Computed values

* monoclinic AsTeSe$_3$ (#11), holes: r²SCAN + spin-orbit coupling (remark: The undoped crystal's own electrons and holes change the coefficient by 10 μV/K or more up to 10²¹ per cm³ at 300 K, up to 10²¹ at 600 K and up to 10²¹ at 900 K, and the second set's often at heavier doping and lower temperature too. Those values hang on the overlap, and on giving electrons and holes the same relaxation time. r2SCAN can close a real gap. HSE06 gives these bands no gap) S (600 K, doping 1e+18 cm⁻³) 2 μV K⁻¹, S (600 K, doping 1e+19 cm⁻³) 2 μV K⁻¹, S (600 K, doping 1e+20 cm⁻³) 2 μV K⁻¹, S (600 K, doping 1e+21 cm⁻³) 0 μV K⁻¹
* tetragonal Sr$_5$Ag$_2$Au intermetallic (#140): r2SCAN electric field gradient V$_{zz}$ at Au -14.3 ×10²¹ V/m², asymmetry parameter η of the Au EFG tensor 0.00, magnitude of C$_Q$(Au) 189 MHz, highest nuclear quadrupole resonance frequency of gold 94.5 MHz
* tetragonal Y$_2$Pt$_3$AuAl$_4$ intermetallic (#115): r2SCAN electric field gradient V$_{zz}$ at Au 2.86 ×10²¹ V/m², asymmetry parameter η of the Au EFG tensor 0.00, magnitude of C$_Q$(Au) 37.8 MHz, highest nuclear quadrupole resonance frequency of gold 18.9 MHz
* trigonal Cs$_3$Hg$_2$NiF$_9$ (cesium mercury nickel fluoride) (#164): r²SCAN+U electric field gradient V$_{zz}$ at Hg -0.90 ×10²¹ V/m², asymmetry parameter η of the Hg EFG tensor 0.06, magnitude of C$_Q$(Hg) 8.44 MHz, highest nuclear quadrupole resonance frequency of mercury 4.22 MHz, electric field gradient V$_{zz}$ at Ni 0.028 ×10²¹ V/m², asymmetry parameter η of the Ni EFG tensor 0.20
* orthorhombic V$_6$Ru$_5$Pt intermetallic (#71): r2SCAN g(E$_F$) 0.98 per eV per atom
* NbMoIrPt (Pmmm): r2SCAN magnitude of C$_Q$(Mo) 1.22 MHz, highest nuclear quadrupole resonance frequency of molybdenum 0.356 MHz, electric field gradient V$_{zz}$ at Ir -6.00 ×10²¹ V/m², asymmetry parameter η of the Ir EFG tensor 0.20, magnitude of C$_Q$(Ir) 118 MHz, highest nuclear quadrupole resonance frequency of iridium 59.6 MHz
* monoclinic MgCoMn$_3$O$_8$ (magnesium cobalt manganese oxide) (#8): r²SCAN+U 44 component of the elastic stiffness tensor in Voigt notation 72.4 GPa, 55 component of the elastic stiffness tensor in Voigt notation 50.6 GPa, 66 component of the elastic stiffness tensor in Voigt notation 52.6 GPa, 15 component of the elastic stiffness tensor in Voigt notation -17.1 GPa, 25 component of the elastic stiffness tensor in Voigt notation 11.6 GPa, 35 component of the elastic stiffness tensor in Voigt notation 17.0 GPa
* TaN(11-20) (P-62m) deposited on Nb$_5$Te$_4$(110): r²SCAN+rVV10 contact potential difference 1.20 eV